Calculated properties

DFT (r2SCAN) predicts that MnFe2 (C2/m) has a plasma frequency of 2.67 eV, a rms Fermi velocity of 2.42 ×10⁵ m/s, a resistivity times mean free path of 19.1 ×10⁻¹⁶ Ω m², a lowest plasma frequency of 1.52 eV, a highest plasma frequency of 3.36 eV and a resistivity times mean free path along best axis of 12.4 ×10⁻¹⁶ Ω m².
DFT (r2SCAN) gives CaLa2Y2 (R-3m) a plasma frequency of 2.36 eV, a rms Fermi velocity of 2.56 ×10⁵ m/s, a resistivity times mean free path of 24.6 ×10⁻¹⁶ Ω m², a lowest plasma frequency of 2.21 eV, a highest plasma frequency of 2.44 eV and a resistivity times mean free path along best axis of 22.5 ×10⁻¹⁶ Ω m².
DFT (r2SCAN) gives Ca2Ru2SnSi (P4mm) a plasma frequency of 1.91 eV, a rms Fermi velocity of 2.95 ×10⁵ m/s, a resistivity times mean free path of 43.9 ×10⁻¹⁶ Ω m², a lowest plasma frequency of 1.12 eV, a highest plasma frequency of 2.20 eV and a resistivity times mean free path along best axis of 35.2 ×10⁻¹⁶ Ω m².
r2SCAN+rVV10 predicts that La4SeBr5 (C2/m) has a plasma frequency of 1.71 eV, a rms Fermi velocity of 3.80 ×10⁵ m/s, a resistivity times mean free path of 83.2 ×10⁻¹⁶ Ω m², a lowest plasma frequency of 0.56 eV, a highest plasma frequency of 2.78 eV and a resistivity times mean free path along best axis of 39.1 ×10⁻¹⁶ Ω m².